Calculated properties

r2SCAN+rVV10 run on Ru(0001) + 1/4 ML O (hcp hollows, 2×2), band of the C-C stretch of CH bonded to two C and Ru (mixed with the bend of CH bonded to two C and Ru; the 2nd highest in wavenumber of 4 such; 2 modes per cell) at the reacting site after the step RuCp2 → Ru(C5H5)* + C5H5*, slab model with a cell area of 1.0 nm² (remark: not checked against measurements; the product may have lower forms) finished: out-of-plane IR intensity per cell = 0.0 km/mol
rev-vdW-DF2 run on H-passivated Si(100)-2×1 surface made up of H–Si–Si–H dimers, band of the N-C stretch of CH2 bonded to C and N (mixed with the C-C stretch of CH3 bonded to C; the lower in wavenumber of 2 such; one mode per cell) at the reacting site after the step Si-H* + Hf(NEtMe)4 → Si-Hf(NEtMe)3* + HNEtMe, slab model with a cell area of 1.2 nm² (remark: not checked against measurements; the product may have lower forms) finished: out-of-plane IR intensity per cell = 0.0 km/mol
r2SCAN+rVV10 run on hydroxylated (-111) surface of monoclinic HfO2 with 2.3 terminal OH/nm² and 2.3 bridging OH/nm², band of the bend of OH bonded to two Hf (the higher in wavenumber of 2 such; one mode per cell) at the reacting site before the step O-H* + Ru(EtCp)(dmpd) → O-Ru(EtCp)* + Hdmpd (dmpd = 2,4-dimethylpentadienyl), slab model with a cell area of 1.3 nm² (remark: not checked against measurements) finished: out-of-plane IR intensity per cell = 0.4 km/mol
GGA-PBEsol run on OH-terminated α-cristobalite SiO2(101) with 4.9 single Si-OH groups per nm², band of the Si-O stretch of OH bonded to Si (mixed with the motion of the slab's own bonds; one mode per cell) at the reacting site after the step O-Hf(OMe)3* + H2S → O-Hf(OMe)2(SH)* + MeOH (earlier: Hf(OMe)4 monomer binds at O-H and loses OMe as MeOH), slab model with a cell area of 1.6 nm² (remark: not checked against measurements; the product may have lower forms) finished: out-of-plane IR intensity per cell = 15 km/mol
GGA-PBEsol run on H2S/zb-ZnS(110) (one molecule per top-layer Zn, 1/3 dissociated into SH and H), band of the S-H stretch of hydrogen-bonded SH2 bonded to Zn (the higher in wavenumber of 2 such; one mode per cell), slab model with a cell area of 1.2 nm² (remark: not checked against measurements; rough, from few k-points) finished: in-plane IR intensity per cell (x + y) = 1800 km/mol
r2SCAN+rVV10 run on a-InGaZnO4 surface at a coverage of 6.9 OH/nm², band of the antisymmetric C-H stretch of CH3 bonded to Si (6 modes per cell) at the reacting site after the step O-H* + SiMe3(NMe2) → O-SiMe3* + HNMe2, slab model with a cell area of 1.2 nm² (remark: not checked against measurements; one small patch, and a learned potential made the glass; the product may have lower forms) finished: out-of-plane IR intensity per cell = 12 km/mol
GGA-PBEsol run on (0001) face of beta-Si3N4 carrying 6.0 NH2 sites and 6.0 NH sites per nm², band of the rock of CH3 bonded to Si (the 2nd highest in wavenumber of 3 such; one mode per cell) at the reacting site after the step N-H* + SiMe3Cl → N-SiMe2Cl* + CH4, slab model with a cell area of 1.5 nm² (remark: not checked against measurements; the product may have lower forms) finished: out-of-plane IR intensity per cell = 8.4 km/mol
GGA-PBEsol run on hydroxylated α-Al2O3(0001) with a bridging OH density of 15.3 nm⁻², band of the antisymmetric Al-O stretch of O bonded to three Al (one mode per cell) at the reacting site after the step O-SiMe3* + AlMe3 → O-AlMe2* + SiMe4 (earlier: SiMe3(NMe2) binds at O-H and loses NMe2 as HNMe2), slab model with a cell area of 1.4 nm² (remark: not checked against measurements; the product may have lower forms) finished: out-of-plane IR intensity per cell = 98 km/mol
r2SCAN+rVV10 run on hydroxylated m-ZrO2(-111) (4.5 μ-OH per nm²), band of the Hf-O stretch of O bonded to Hf and Zr (one mode per cell) at the reacting site after the step O-HfCl3* + H2O → O-HfCl2(OH)* + HCl (earlier: HfCl4 binds at O-H and loses Cl as HCl), slab model with a cell area of 1.3 nm² (remark: not checked against measurements; the product may have lower forms) finished: out-of-plane IR intensity per cell = 7.5 km/mol
r2SCAN+rVV10 run on W(110) (clean), band of the bend of CH bonded to two C and W (mixed with the C-C stretch of CH bonded to two C and W; the highest in wavenumber of 7 such; 3 modes per cell) at the reacting site after the step aniline → NHPh* + H* (aniline dissociates at a bond to H), slab model with a cell area of 1.1 nm² (remark: not checked against measurements; the product may have lower forms) finished: out-of-plane IR intensity per cell = 0.9 km/mol
GGA-PBEsol run on clean Si0.5Ge0.5(001)-2×1, band of the wag of SiH2 bonded to two Si (mixed with the twist of SiH2 bonded to two Si; rock of SiH3 bonded to Si; one mode per cell) at the reacting site after the step Si2H6(g) → Si2H5* + H* (at the two atoms of one dimer (bare Si and bare Si)), 2.5 nm² cell (remark: not checked against measurements; the product may have lower forms; rough, from few k-points) finished: in-plane IR intensity per cell (x + y) = 140 km/mol
rev-vdW-DF2 run on Ge(111) with a full monolayer of H in on-top sites, band of the rock of CH3 bonded to Si (the 3rd highest in wavenumber of 3 such; one mode per cell) at the reacting site after the step Ge-H* + SiMe3(NMe2) → Ge-SiMe3* + HNMe2, slab model with a cell area of 1.2 nm² (remark: not checked against measurements; the product may have lower forms) finished: out-of-plane IR intensity per cell = 0.0 km/mol
r2SCAN+rVV10 run on bare beta-Ga2O3 (010), band of the rock of CH3 bonded to N (the 2nd highest in wavenumber of 3 such; one mode per cell) at the reacting site after the step SiMe3(NMe2) → SiMe3* + NMe2*, slab model with a cell area of 1.4 nm² (remark: not checked against measurements; the product may have lower forms) finished: out-of-plane IR intensity per cell = 0.1 km/mol
rev-vdW-DF2 run on (10-10) surface of AlN with one NH2 group bonded to each outermost aluminum and one hydrogen atom to each outermost nitrogen, band of the Al-N stretch of NH2 bonded to Al (4 modes per cell) at the reacting site after the step N-H* + N-Hf(NH2)3* → (N)2Hf(NH2)2* + NH3 (earlier: HfCl4 binds at N-H and loses Cl as HCl, then NH3 replaces the grafted group's Cl with NH2, releasing HCl (three times)), slab model with a cell area of 0.9 nm² (remark: not checked against measurements; the product may have lower forms) finished: out-of-plane IR intensity per cell = 50 km/mol
GGA-PBEsol run on Mo(110) (clean), band of the rock of CH3 bonded to Si (mixed with the rock of CH3 bonded to Mo and Si; the lower in wavenumber of 2 such; one mode per cell) at the reacting site after the step SiHMe3 → SiMe3* + H*, slab model with a cell area of 1.1 nm² (remark: not checked against measurements; the product may have lower forms) finished: out-of-plane IR intensity per cell = 1.5 km/mol